Simulation summary

At the GGA-PBEsol level, AgCdAlTe3 (silver cadmium aluminum telluride) (Cm) (remark: doubtful) shows a hole effective mass mh* harmonically averaged over directions of 0.167 m0.
At the LDA level, L12 VRh3 (+0.8% biaxial strain in the (001) plane) shows an average electron speed at the Fermi level of 4.733 10⁵ m/s.
According to r²SCAN, Ti4IrRh3As4 (titanium iridium rhodium arsenide) (P-43m) (on the lattice of Hf4IrRh3As4) has a bulk modulus B of 112 GPa.
At the SevenNet-0 (machine-learned potential) level, Sr2Bi2O7 (strontium bismuth oxide) (C2/m) shows an arithmetic mean of the Voigt and Reuss shear moduli of 12.96 GPa, a polycrystalline Young's modulus (Hill) of 36.07 GPa, a Voigt-Reuss-Hill Poisson ratio ν_VRH of 0.392, a longitudinal sound velocity vl (polycrystalline) of 3.724 km/s, a transverse wave speed cT in a polycrystalline solid of 1.572 km/s and an elastic Debye temperature θD of 194.0 K.
At the GGA-PBEsol level, FeB2 (iron boride) (P6/mmm) (on the lattice of AlB2) shows a net spin moment of 0.9 Bohr magnetons per atom.
According to HSE06, CaAl2Te4 (calcium aluminum telluride) (I422) has a V/N of 32 Å^3/atom.
At the PET-OMAD-S (machine-learned potential) level, CsKNa2Mg4As4 (I4mm) shows a stiffness matrix element C44 of 8.46 GPa, a Voigt-Reuss-Hill Poisson ratio ν_VRH of 0.243, a longitudinal sound velocity vl (polycrystalline) of 3.555 km/s, a transverse wave speed cT in a polycrystalline solid of 2.071 km/s and an elastic Debye temperature θD of 228.9 K.
According to GGA-PBEsol, ferberite (FeWO4) (P2/c) (+0.75% biaxial strain in the (001) plane) has a reflectance (589 nm) of 28.59 %, a refractive index at 589 nm of 3.151, an extinction coefficient κ (λ = 589 nm) of 0.647, a refractive index at 193 nm of 1.738 and an extinction coefficient κ (λ = 193 nm) of 1.391. Experiment gives unstrained FeWO4 (ferberite, P2/c) a refractive index of 2.305 (single listed value for biaxial crystal).